Simulation summary

With r²SCAN+rVV10, we obtain for the etch step (*Ge)2(*GeCl)GeCl + Cl2(g) → (*Ge)(*GeCl)GeCl2 + *GeCl (Cl2 breaking the Ge-Ge back bond) on germanium (100)-(2×1) with a single chlorine on each dimer atom (1.28 nm² cell) (remark: its electronic state is in doubt) a Ge-Cl distance at the transition state (a bond that the reaction forms, shorter of two) of 2.99 Å, a Ge-Cl distance at the transition state (a bond that the reaction forms, longer of two) of 3.31 Å, a Cl-Cl distance at the transition state (a bond that the reaction breaks) of 2.37 Å, a Ge-Ge distance at the transition state (a bond that the reaction breaks) of 2.51 Å and a lower bound on the transition state's imaginary frequency of 242 cm-1.